CuIn₂PS₂ (I4̄m2, tetragonal) was studied in hybrid DFT (HSE06), where its computed smallest valence-to-conduction band separation at the same k-point equals 0.98 eV. HgInPSe (R3m, rhombohedral) was studied in hybrid DFT (HSE06), where its computed smallest valence-to-conduction band separation at the same k-point equals 0.64 eV. Within hybrid DFT (HSE06), ScGeSbTe₄ (P2₁/m, monoclinic) is found to have a computed smallest valence-to-conduction band separation at the same k-point of 0.89 eV. Within hybrid DFT (HSE06), V₃SbO₁₀ (P4/n, tetragonal) is found to have a computed smallest valence-to-conduction band separation at the same k-point of 2.36 eV. CsRbWO₂F₄ (Ama2, orthorhombic) was studied in hybrid DFT (HSE06), where its computed smallest valence-to-conduction band separation at the same k-point equals 5.85 eV and its computed band gap with SOC equals 5.71 eV. YTa₂NbO₆ (Cmcm, orthorhombic) was studied in hybrid DFT (HSE06), where its computed smallest valence-to-conduction band separation at the same k-point equals 2.05 eV and its computed band gap with SOC equals 2.00 eV. Within HSEsol, KScSiS₄ (C2/m, monoclinic) is found to have a computed smallest valence-to-conduction band separation at the same k-point of 3.01 eV, a theoretical density of 2.37 g/cc and a decomposition energy (negative if stable) of 21 meV/atom. TlAuS (Pmma, orthorhombic) was studied in DFT (r2SCAN), where its computed smallest valence-to-conduction band separation at the same k-point equals 0.42 eV. Within hybrid DFT (HSE06), Zr₂Ta₂O₉ (P2/m, monoclinic) is found to have a computed smallest valence-to-conduction band separation at the same k-point of 4.96 eV and a computed band gap with SOC of 4.19 eV. Cu3GeTa2NbO11 (C2/c) was studied in DFT (r2SCAN), where its computed smallest valence-to-conduction band separation at the same k-point equals 1.74 eV. Within r2SCANh, YTiTaO6 (P312) is found to have a computed smallest valence-to-conduction band separation at the same k-point of 4.85 eV, a computed band gap with SOC of 4.78 eV, a theoretical density of 6.18 g/cc and a decomposition energy (negative if stable) of 34 meV/atom. Within hybrid DFT (HSE06), KMgBr₃ (Pnma, orthorhombic) is found to have a computed smallest valence-to-conduction band separation at the same k-point of 4.81 eV. Ba₄In₆O₁₃ (Iba2, orthorhombic) was studied in hybrid DFT (HSE06), where its computed smallest valence-to-conduction band separation at the same k-point equals 1.76 eV, its theoretical density equals 6.64 g/cc and its decomposition energy (negative if stable) equals 36 meV/atom. Within hybrid DFT (HSE06), Ba₇Ru₂O₁₂ (P2₁, monoclinic) is found to have a computed smallest valence-to-conduction band separation at the same k-point of 2.77 eV. BaAs₂O₆ (P6₃/mcm, hexagonal) was studied in hybrid DFT (HSE06), where its computed smallest valence-to-conduction band separation at the same k-point equals 5.88 eV, its theoretical density equals 5.28 g/cc and its decomposition energy (negative if stable) equals -49 meV/atom. BePtS₂ (P4₂/mmc, tetragonal) was studied in DFT-PBEsol, where its computed smallest valence-to-conduction band separation at the same k-point equals 1.30 eV. Within hybrid DFT (HSE06), YBiZrO4Cl2 (I4mm) is found to have a computed smallest valence-to-conduction band separation at the same k-point of 4.67 eV. Ti₁₀SiO₂₂ (C2, monoclinic) was studied in r2SCANh, where its computed smallest valence-to-conduction band separation at the same k-point equals 3.84 eV, its theoretical density equals 3.92 g/cc and its decomposition energy (negative if stable) equals 36 meV/atom. Within hybrid DFT (HSE06), RbKTe2 (P-62m) is found to have a computed smallest valence-to-conduction band separation at the same k-point of 1.72 eV and a computed band gap with SOC of 0.77 eV. Ca₄SnTe₅ (I4/m, tetragonal) was studied in hybrid DFT (HSE06), where its computed smallest valence-to-conduction band separation at the same k-point equals 1.74 eV and its computed band gap with SOC equals 1.61 eV. V₂Mo₃O₁₄ (C2, monoclinic) was studied in hybrid DFT (HSE06), where its computed smallest valence-to-conduction band separation at the same k-point equals 3.84 eV. K₂LiCoH₆ (R3̄m, rhombohedral) was studied in hybrid DFT (HSE06), where its computed smallest valence-to-conduction band separation at the same k-point equals 4.72 eV. Within hybrid DFT (HSE06), LiGaGeO4 (R3) is found to have a computed smallest valence-to-conduction band separation at the same k-point of 5.18 eV, a computed band gap with SOC of 5.18 eV, a theoretical density of 4.04 g/cc and a decomposition energy (negative if stable) of -41 meV/atom. GaSi₂PO₂N₄ (P1, triclinic) was studied in DFT (r2SCAN), where its computed smallest valence-to-conduction band separation at the same k-point equals 5.28 eV.